{"compound": "Cr1 F6 Na1 Sr1", "space_group": "P21/c", "method": "r2SCAN+U", "theoretical bandgap [eV]": 4.16}
{"compound": "YCoAg", "space_group": "Cmcm", "method": "r²SCAN", "magnetic moment per atom [μB per atom]": 0.00}
{"compound": "Pt6 Sc1 V1", "space_group": "P4/mmm", "method": "r²SCAN", "minimum Pt–Pt interatomic distance [Å]": 2.74, "first-neighbor distance r(V–Pt) [Å]": 2.74, "first-neighbor distance r(Sc–Pt) [Å]": 2.78}
{"compound": "Ni2Pt6B", "space_group": "Fm-3m", "method": "r²SCAN", "electric field gradient (EFG) Vzz at nickel nuclei [×10²¹ V/m²]": 11.8, "asymmetry parameter of the electric field gradient at Ni": 0.00, "magnitude of CQ(Ni) [MHz]": 46.3, "highest Ni NQR frequency [MHz]": 23.1, "electric field gradient (EFG) Vzz at boron nuclei [×10²¹ V/m²]": -0.03}
{"compound": "Hf2Ga3Al3", "space_group": "Pmmm", "method": "r²SCAN", "formation energy [eV/atom]": -0.39}
{"compound": "B1 Eu1 Ru1", "space_group": "P4/nmm", "method": "r2SCAN+rVV10", "B 2p orbital occupancy per atom": 2.3, "centre of gravity of the occupied B 2p states with respect to the Fermi energy [eV]": -3.44}
{"compound": "Cu1 K1 Na4 O2 S1", "space_group": "P4/mmm", "method": "r2SCAN shifted to the HSE06 gap", "lowest photon energy with direct absorption coefficient α_dir ≥ 1 μm⁻¹ [eV]": 3.65, "theoretical absorption onset relative to the band gap [eV]": 0.55, "lowest photon energy with direct absorption coefficient α_dir ≥ 10 μm⁻¹ [eV]": 4.52, "direct optical absorption coefficient α at λ = 589 nm [per μm]": 0.00, "limiting efficiency of a 0.5-micrometre-thick solar cell based on the direct absorption spectrum [%]": 1.2}
{"compound": "Mo1 Ni2 Si2", "space_group": "P4/mbm", "method": "r²SCAN", "resistivity–mean free path product along the worst axis [×10⁻¹⁶ Ω m²]": 56.0}
{"compound": "Cu1 Ge1 Pt2", "space_group": "Cmcm", "method": "r²SCAN", "B0 [GPa]": 187}
{"compound": "C28H22Br4O4", "space_group": "P-1", "method": "r2SCAN+rVV10", "C 2p orbital occupancy per atom": 2.7, "occupied C 2p band center relative to the valence band maximum [eV]": -5.26, "H 1s orbital occupancy per atom": 0.6, "occupied H 1s band center relative to the valence band maximum [eV]": -5.69, "O 2p orbital occupancy per atom": 4.6, "occupied O 2p band center relative to the valence band maximum [eV]": -4.45}
{"compound": "Ca1 F5 Mo1", "space_group": "P21/c", "method": "r2SCAN+U", "⟨μ_spin(Mo)⟩ including induced moments [μB]": 3}
{"compound": "PdCu5Al2", "space_group": "Pbam", "method": "r²SCAN", "magnitude of CQ(Al) [MHz]": 2.10, "highest Al NQR frequency [MHz]": 0.599}